r2SCAN run on Cd3BeS4(210) surface (space group Pmn21, orthorhombic) finished: γ_surf = 0.4 J/m2
HSE06 run on CaLaMgTaO6 (space group Pc, monoclinic) finished: calculated energy gap = 5.9 eV
Meep, on r2SCAN with the gap of HSE06 run on 2H-CuAlO2 (space group P63/mmc, hexagonal) finished: wire grid polarizer contrast ratio at 193 nm = 6.9 dB, optical transmission through the wire-grid polarizer (WGP) at 193 nm = 24 %
r2SCAN+rVV10 run on Ag2TeSe2 (space group C2/m), (10-1) surface (remark: perhaps lowered by a distortion) finished: γ_surf = 0.5 J/m2
r2SCAN+rVV10 run on Pr3SnTe2 (space group C2/c, monoclinic) finished: B_0 = 58 GPa
HSE06 run on Na4GaAl2Si3O12I (space group Cc, monoclinic) finished: calculated E_g (direct) = 5.31 eV
r2SCAN+rVV10 run on BiIn2Se4 (space group Imma) finished: average volume per atom = 29 Å³ per atom
r2SCAN+rVV10 run on LiSr2AlGe2 (space group Ibam, orthorhombic) finished: average volume per atom = 24 Å³ per atom
AMSET without the carriers' screening of phonons (r2SCAN's bands fitted to HSE06's, with spin-orbit coupling) run on Si2BP (space group I-42d, tetragonal) finished: ratio of POP to total scattering rate for holes in the pristine crystal at T = 900 K = 75 %, ratio of the maximum p-type power factor along the best axis to the worst-axis power factor at the same carrier concentration (AMSET, 900 K) = 1.0, p-type PF_max (AMSET, best axis, 900 K) = 94.6 μW/(cm K²), AMSET electrical conductivity at 900 K for a hole concentration of 10¹⁹ cm⁻³ = 105 S/cm, hole drift mobility μ computed using AMSET at a carrier density of 10¹⁹ cm⁻³ and 900 K = 65 cm2/V·s
r2SCAN run on Y3Pd2In3 (space group P-62m, hexagonal) finished: average volume per atom = 23 Å³ per atom
r2SCAN run on Ti4AlC2 (space group Cmcm, orthorhombic) finished: largest atomic magnetic moment = 0.24 μB, magnetic polarization J = 0.00 T, magnitude of the spin polarisation of the Fermi-level density of states = 0.00 %, FM stabilisation energy against the most favourable competing order = -5 meV per magnetic atom
r2SCAN run on Sc6Al2O(111) surface (space group Fm-3m, cubic) finished: work function = 3.7 eV
HSE06 run on CeMgSbN (space group P4/nmm, tetragonal) finished: calculated E_g (direct) = 0.82 eV
r2SCAN+rVV10 run on BaZnBiAs (space group I4/mmm, tetragonal) finished: rigidity modulus = 30 GPa, modulus of elasticity = 74 GPa
r2SCAN+U run on Ni2Te3O8 (space group C2/c), (111) surface finished: γ_surf = 0.5 J/m2
Eliashberg theory (on r2SCAN's linear response, with PBEsol's spin-orbit correction) run on Sc3SbTe2 (space group R-3m, rhombohedral), spin-orbit: if heavy finished: isotropic Eliashberg T_c = 0.0 K, anisotropic Eliashberg T_c (r2SCAN, with any spin-orbit correction) = 0.0 K, electron-phonon mass enhancement parameter λ = 0.24, ω_log (r2SCAN, with any SOC correction) = 16.1 meV, electronic heat capacity coefficient calculated with r2SCAN, after any correction for spin-orbit interaction = 8.58 mJ/(mol K²), λ⟨ω²⟩ (r2SCAN, with any SOC correction) = 88 meV²
r2SCAN run on Hf2Nb2C3(0001) surface (space group R-3m, rhombohedral) finished: work function = 4.7 eV
r2SCAN+rVV10 run on wurtzite GaN (space group P63mc, hexagonal) finished: rigidity modulus = 114 GPa, modulus of elasticity = 287 GPa [experiment: shear modulus 120 GPa (isotropic average), Young's modulus 305 GPa (hexagonal, Voigt average of measured single-crystal stiffnesses)]
HSE06 run on α-quartz-type BeF2, temperature: 300 finished: HSE06 BTE lattice thermal conductivity κ_L in the best-conducting direction at 300 K = 2.46 W m-1 K-1, isotropic average of κ_l at 300 K in the absence of isotopic disorder (HSE06 Boltzmann transport calculation) = 1.99 W m-1 K-1, four-phonon scattering fraction for heat-carrying phonons at 300 K (BTE, HSE06) = 32.0 %, thermal-conductivity-weighted median phonon mean free path at 300 K from HSE06 BTE calculations = 1.6 nm, κ_lat (a axis, 300 K, HSE06 BTE) = 1.75 W m-1 K-1, lattice thermal conductivity along the b axis at 300 K from the Boltzmann transport equation with HSE06 = 1.75 W m-1 K-1
HISS run on chalcopyrite CdSnP2 (space group I-42d) finished: calculated HISS band gap = 1.58 eV, calculated excess of the smallest direct bandgap over the fundamental bandgap at the HISS level = 0.00 eV [experiment: band gap 1.17 eV (chalcopyrite, direct, lowest interband transition A)]
r2SCAN run on Zr4AlGe(110) surface (space group I422, tetragonal) finished: γ_surf = 2.1 J/m2
r2SCAN run on Ti5CuSb3(0001) surface (space group P63/mcm, hexagonal) finished: γ_surf = 1.4 J/m2
HSE06 run on ordered AlSb0.125As0.875 (space group F-43m, cubic) finished: calculated energy gap = 1.6 eV
r2SCAN run on Cu7Ga (space group Fm-3m, cubic) finished: rigidity modulus = 52 GPa, modulus of elasticity = 141 GPa